{"compound": "alpha-aluminium trifluoride", "system": "molybdenum substituting for aluminum", "method": "DD-RSH-CAM", "Mo–F nearest-neighbour bond length for charge -3 [Å]": 2.07, "displacement of Mo from the lattice site in charge state -3 [Å]": 0.21}